Computed values

bare Cu(111) surface, surface Cu atom (bonded to 9 Cu, and to Si of the adsorbate; level with the adsorbate-free surface's top heavy atom; Cu-Cu 2.47 to 2.55 Å, Cu-adsorbate Si 2.74 Å) beside the adsorbed product of the step SiMe3* → SiMe2* + Me* (earlier: SiMe3(NMe2) dissociates at its bond to NMe2), coverage 1.14 per nm² by r2SCAN on r2SCAN+rVV10 geometries (remark: the product may have lower forms) => ground-state QTAIM charge of Cu 0.03 e, final-state Bader charge of Cu, including the core-hole charge 0.53 e
Ti2CN (space group I41/amd), Cu migration by the vacancy mechanism, an ordered alloy, on Ti's site, paired with a vacancy of Ti by r²SCAN => net atomic charge of Cu from Bader analysis, lowest-energy state 0.68 e, Cu magnetic moment in the lowest-energy configuration 0.0 μ_B, ΔV_rel (ground state) -0.1 Å3, nearest copper-carbon separation in the lowest-energy state 1.92 Å, nearest copper-nitrogen separation in the lowest-energy state 2.01 Å
interstitial Cu in densified vitreous SiO2, charge +2, mean over cells' lowest sites by r²SCAN (remark: the glass is a bond-switching model) => net Bader charge of Cu 1.29 e, N↑ − N↓ 1 μ_B
a-SiO2 with one OH per six Si and one extra Cu atom, charge +1, mean over cells by r²SCAN (remark: the glass is a bond-switching model) => QTAIM charge of Cu at the transition state of migration 0.79 e, saddle-point net spin moment for migration 0 μ_B, d_min(Cu–X), X = any atom, migration saddle point 2.07 Å, strain energy of the amorphous host at the migration saddle point 0.71 eV
single Cu atom on free-standing monolayer 1H-MoSe2 with one Se of the top layer substituted by O, where it lands from below by r2SCAN+rVV10 => net Bader charge of Cu 0.34 e, μ_Cu (Hirshfeld) 0.23 μ_B, N↑ − N↓ 1 μ_B, minimum Cu–Se separation 2.32 Å, minimum Cu–Mo separation 2.86 Å
one Cu atom on free-standing monolayer 1T-HfSe2 with one Se vacancy in the upper face, where it lands from above by r2SCAN+rVV10 => net Bader charge of Cu -0.43 e, minimum Cu–Hf separation 2.75 Å
bare Cu2O(111), surface Cu atom (bonded to O, and to Cl of the adsorbate; 0.6 Å below the adsorbate-free surface's top heavy atom) beside reacted HCl (split into Cl (on Cu) and H (on O)), coverage 0.81 per nm² by r2SCAN on r2SCAN+rVV10 geometries (remark: another termination may be more stable; the surface is metastable, as it has a lower form; includes a rearrangement of the slab; other products may be lower) => ground-state QTAIM charge of Cu 0.49 e, final-state Bader charge of Cu, including the core-hole charge 1.05 e
added Cu atom in a-Si3N4, charge +2, mean over cells' lowest sites by r²SCAN (remark: a learned potential made the glass; the guest binds to a flaw of the glass in some cells) => net Bader charge of Cu 0.88 e, N↑ − N↓ 1 μ_B